First-principles data

We ran DFT (r2SCAN) on MgO and found that its formation energy per atom is -2.97 eV atom⁻¹. In experiments on MgO (Fm-3m), the formation enthalpy is -601.6 kJ/mol (298 K, microcrystal).